First-principles data

Crystal & Space group & Case & Method & Remark & Result \\
\hline
a-InGaZnO$_4$ cooled at a rate of 3 × 10¹² K/s & - & O atom (bonded to 3 Ga; to 2 Ga and 1 Zn without the defect; 1.46 Å from the defect) at an O vacancy (charge +2; the missing O was bonded to 3 Ga; nearest metals Ga at 1.7 Å, Ga at 2.1 Å, Ga at 2.7 Å, Ga at 2.7 Å and In at 3.3 Å) & LAK on r2SCAN geometries & such values missed their lab check; a learned potential made the glass; includes a lasting rearrangement of the glass & ¹⁷O C_Q 4.89 MHz \\
Cl dopant at the O site of amorphous Ga-Zn-O with cation ratio Ga:Zn = 2:1 & - & O site, originally CN = 3 with r(O–Ga) = 1.87, 1.90, 1.94 Å & HISS & a learned potential made the glass; not checked against measurements; one site in one model & reaction energy for filling the oxygen vacancy with ½Cl$_2$ (charge state 0 → +1, Fermi level at the CBM, negative if favorable) -1.34 eV; reaction energy for filling the oxygen vacancy with ½Cl$_2$ (charge state +2 → +1, Fermi level at the CBM, negative if favorable) -3.37 eV \\
a 3-layer stack of H-MoTe2 in AbA BcB AbA stacking & - & sites lettered from the bottom, anions in capitals, in an applied vertical field D/ε0, positive upward, atoms held fixed, steps are vacuum above minus below, without the applied field's own drop & rev-vdW-DF2 & not checked against measurements & electrostatic potential step at D/ε$_0$ = -2 V/nm -3838.6 mV; electrostatic potential step at D/ε$_0$ = -1 V/nm -1918.9 mV; electrostatic potential step at D/ε$_0$ = -0.4 V/nm -767.7 mV; electrostatic potential step at D/ε$_0$ = 0 V/nm 0.0 mV; electrostatic potential step at D/ε$_0$ = 0.4 V/nm 767.7 mV; electrostatic potential step at D/ε$_0$ = 1 V/nm 1918.9 mV \\
orthorhombic TiSi$_2$ & Cmcm, No. 63 & interstitial oxygen diffusion, fastest diffusion direction [001], 1 bar O$_2$, dilute limit assumed, compound formation neglected & r2SCAN+rVV10 + harmonic transition-state theory on rescaled r2SCAN geometries and vibrations & not checked against measurements; reaching this path from the most stable site may cost more; beyond the dilute limit, so only a formal value & log10 permeability in atoms/(m·s) at 100 °C 18.0; log10 permeability in atoms/(m·s) at 400 °C 17.8; log10 permeability in atoms/(m·s) at 800 °C 17.8 \\
amorphous InGaO_x (In/Ga = 1/1) & - & O atom (bonded to 4 In; 2.68 Å from the defect) at interstitial H (charge -1; as H on metal; nearest metals Ga at 1.6 Å, In at 1.8 Å, Ga at 3.3 Å, In at 3.3 Å and In at 3.5 Å) & HSE06 on r2SCAN geometries & such values missed their lab check; a learned potential made the glass; usually not the lowest form at this charge; includes a lasting rearrangement of the glass & ¹⁷O C_Q -2.25 MHz \\
Mn at the Σ7 (321)[-111] symmetric tilt grain boundary in fcc Rh & - & substituting for Rh 1.9 Å from the boundary plane, one solute atom per 0.81 nm² & r2SCAN & this method missed its lab check & energy of the segregated solute minus that of the solute on a substitutional site in bulk Rh -0.05 eV \\
TiN(111), with a full layer of NH in the places of the next N & - & reaction N-H* + Hf(NMe2)4 → N-Hf(NMe2)3* + HNMe2 (Hf(NMe2)4 = tetrakis(dimethylamido)hafnium), 0.93 nm² cell & optB88-vdW//r2SCAN+rVV10 & not checked against measurements; includes a surface proton's move; the gaseous product is hardly bound there & reaction energy from the separated reactants to the adsorbed products -0.35 eV \\
dissociation of Mo(NH)Br$_4$* into MoBr$_4$* and NH* on Mo/N-terminated β-Mo$_2$N(001) & - & - & rev-vdW-DF2 & this method missed its lab check; further bonds break past the saddle & forward activation barrier from the adsorbed reactant 1.00 eV \\
a-In–Ga–Zn–O with cation ratio In:Ga:Zn = 1:3:2 & - & random atom, in the absence of defects & LAK ΔSCF on r2SCAN geometries & not checked against measurements; a learned potential made the glass & average Ga 2p chemical shift from the mean gallium binding energy in the defect-free film (12 sites) -0.01 eV; Ga 2p core-level shift (CLS) from the mean Ga 2p BE of the defect-free film, minimum across 12 sites -0.56 eV; Ga 2p core-level shift (CLS) from the mean Ga 2p BE of the defect-free film, maximum across 12 sites 0.33 eV; 1-standard-deviation spread of the Ga 2p XPS chemical shift over 12 sites 0.23 eV; average In 3d chemical shift from the mean indium binding energy in the defect-free film (12 sites) -0.18 eV; In 3d core-level shift (CLS) from the mean In 3d BE of the defect-free film, minimum across 12 sites -0.52 eV \\
w-AlN:Sc with Sc at 50% of cation sites & - & (0001) film, equibiaxial strain +1%, one SQS realization, cell contents Al$_{24}$Sc$_{24}$N$_{48}$ & HSE06 on r2SCAN+rVV10 geometries & this method missed its lab check & calculated E$_g$ (counting any defect levels) 3.10 eV \\
Ti2Ni-type Hf$_2$Rh & - & r2SCAN-optimized geometry & r2SCAN+SOC & - & Fermi velocity averaged over the Fermi surface 2.05 ×10⁵ m/s \\
Ge–Ge bond-breaking reaction of NH$_4$⁺/HF$_2$⁻ with Ge(GeH$_3$)(OH)$_2$-GeH$_3$, a cluster model for germanium, in water & - & 3 more waters included explicitly, 1 mol dm⁻³ etchant with its components already associated, proceeds associatively, not by the lowest path found & LC-ωPBE-D3(BJ)/SMD//B3LYP-D4 & this method missed its lab check; ωB97M-V's barriers for Ge and SiGe are far above those from measured etch rates & Gibbs energy of activation at 25 °C taken as the largest increase from the reactants or any preceding minimum 145.0 kJ/mol \\
cubic Cu & Fm$\bar{3}$m, No. 225 & W-C pair (W on Cu's site and interstitial C), 4.09 Å pair in a 108-site cell, 1 host atom common to both first shells, C–Cu coordination number 6 & r2SCAN & not checked against measurements & binding energy of the complex (positive if association is favoured) 0.030 eV \\
cubic Ir & Fm$\bar{3}$m, No. 225 & H trapped at a vacancy, vacancies in thermal equilibrium, H$_2$ partial pressure of 1 bar, neglecting compound formation & r2SCAN+rVV10 on rescaled r2SCAN geometries & not checked against measurements & log₁₀ solubility of H (H/host atomic ratio) at 100 °C -27.1; log₁₀ solubility of H (H/host atomic ratio) at 400 °C -16.2; log₁₀ solubility of H (H/host atomic ratio) at 800 °C -11.0 \\
GeAsSe & Pnna & interstitial Ru, with the pure elements as reservoirs & HSE06 & a lower state may be missing; the guest may have taken a host atom's site; a hybrid suits this metal reservoir poorly; not checked against measurements & ΔE$_f$(q = -2) with the Fermi energy at the VBM 5.30 eV \\
an extra Na atom in amorphous SiOₓ with x = 1.75 & - & charge +1, mean over cells & RPA on r2SCAN's orbitals & not checked against measurements; the glass is a bond-switching model; from 1 of 2 cells & change from r2SCAN in the barrier to migrate 10 Å from the lowest site 0.04 eV \\